First-principles data

* ZrAgSi₂ (P4/nmm, no. 129): DFT (r2SCAN) density of states within about 0.4 eV of the Fermi level 0.392 states/eV per atom
* Rb₉BaCu₂Sb₄ (Cm, no. 8), closely spaced impurity pair: HSE12 (remark: doubtful: it includes the strain energy of another functional's geometry) interaction energy of the pair (negative for attraction) -0.468 eV
* Al₂BAs₃ (Imm2, no. 44), substitutional Se impurity at the As site (SeAs) (next to 2 Al and 2 B), 1 in every 27 substituted: DFT (r2SCAN) net spin moment of the cell 1 μB, largest spin moment on one atom 0.334 μB
* Ca₂Pd₂Au₃ (C2/m, no. 12), (001) slab, d_slab = 6.4 Å: HISS work function 4.3 eV
* La₃Ga₂Ge₄ (C2/m, no. 12), (110) slab, d_slab = 12.0 Å: r²SCAN+SOC work function 3.5 eV
* CoGe (Pnma, no. 62), (001) slab, d_slab = 9.1 Å: DFT (LDA) density of states within about 0.2 eV of the Fermi level 0.793 states/eV per atom
* ZnGaAlO₄ (Imma, no. 74): MACE-MPA-0 (machine-learned potential) formation energy -2.3 eV per atom
* Pu₂Ni₂Sn (P4/mbm, no. 127): LDA+SOC (remark: not the ground state) net magnetic moment 1.7 μB per atom
* YCuS₂ (P3m1, no. 156): SevenNet-l3i5+D3(BJ) (machine-learned potential) (remark: without LO-TO splitting) highest zone-center phonon frequency 361 cm⁻¹
* MnV₂Co₆Ge₃ (Immm, no. 71): SevenNet-0 (machine-learned potential) formation energy -0.3 eV per atom
* full-Heusler ScPd₂Pb, (110) slab, d_slab = 9.3 Å: WC (remark: doubtful: it includes the strain energy of another functional's geometry) surface energy 1.1 J/m²
* TiCo (Pnma, no. 62), (100) slab, d_slab = 10.4 Å: optB88-vdW density of states within about 0.2 eV of the Fermi level 0.860 states/eV per atom
* WMoTe₄, ultrathin sheet: DFT-PBEsol electron affinity 3.7 eV
* Pt₂S₂SeTe (P2/m, no. 10): hybrid DFT (HSE06) density of states within about 0.4 eV of the Fermi level 0.087 states/eV per atom
* CuGa2Te4 (P-42m): DFT-PBEsol volume 28 Å³ per atom
* LuF₃ (Pm3̄m, no. 221), neutral H in an interstitial position (Hᵢ), 32 atoms per supercell: DFT (r2SCAN) (remark: doubtful) largest spin moment on one atom 0.903 μB
* Rb₃Na₂AuSb₂ (R3̄m, no. 166), (101̄0) slab, d_slab = 8.3 Å: HISS (remark: doubtful: it includes the strain energy of another functional's geometry) surface energy 0.5 J/m²
* K₃Na₂I₅ (Immm, no. 71): GAM calculated smallest direct gap 3.530 eV
* MnOF₂ (P2₁/c, no. 14), (010) slab, d_slab = 4.9 Å: DFT-PBEsol ionization potential 6.0 eV
* PdNi₄AlP (P4/mmm, no. 123), substitutional Ge impurity at the Al site (GeAl), 1 in every 4 substituted: rMS-RPBEl (remark: doubtful: it includes the strain energy of another functional's geometry) substitution energy 1.1 eV
* TiCrAl6 (P4/mmm), neutral Ti vacancy, 32-atom cell: PBEsol+DMFT largest lasting moment of a d shell in the paramagnet 1.918 μB, largest instantaneous moment of a d shell 2.656 μB
* BaSrZnSeO₆ (F4̄3m, no. 216): DFT (r2SCAN) density 6.341 g/cm³, mean distance to the nearest neighbour 2.046 Å, lattice constant a 7.870 Å, mean distance from Ba to its 12 nearest neighbours 2.786 Å, mean distance from Sr to its 12 nearest neighbours 2.786 Å
* MgV₂O₄ (Imma, no. 74), substitutional S impurity at the O site (S_O) (next to 2 Mg and 2 V), 1 in every 16 substituted: HSE03 density of states within about 0.4 eV of the Fermi level 0.000 states/eV per atom, net spin moment of the cell 16 μB, largest spin moment on one atom 1.714 μB
* Ta₂WMo₂S₁₀ (Cm, no. 8), ultrathin sheet, 2 monolayers: HISS density of states within about 0.2 eV of the Fermi level 0.225 states/eV per atom
* Co (Fm-3m), Sc substituting for Co, 1 in 27: DFT (LDA) (remark: doubtful) net spin moment of the cell 38.78 μB
* Ti₂VSi₂ (P4/mbm, no. 127): DFT-PBEsol volume 14 Å³ per atom
* Ni₇Al (I4/mmm, no. 139), (100) slab, d_slab = 3.5 Å: PBEsol+SOC (remark: doubtful: it includes the strain energy of another functional's geometry) surface energy 2.5 J/m²
* Nb₃MoAl₂C₂ (P3m1, no. 156), substitutional Ta impurity at the Nb site (TaNb) (site 1 of 3), 1 in every 12 substituted: DFT-PBEsol substitution energy 0.0 eV
* Y₂Rh₂Zn (C2/c, no. 15): DFT-PBEsol volume 19 Å³ per atom
* RuNi₅ (Pmmn, no. 59): PET-OMat-S (machine-learned potential) lowest optical phonon at the zone centre (negative if imaginary) 92.20 cm⁻¹
* Y₃ScAg₂ (P4/mmm, no. 123), (110) slab, d_slab = 5.0 Å: HSE03 calculated band gap 0.0 eV
* Sc₄BiTe₃ (I4/mmm, no. 139), substitutional Mn impurity at the Bi site (MnBi), 1 in every 4 substituted: PET-OMat-S (machine-learned potential) substitution energy 1.3 eV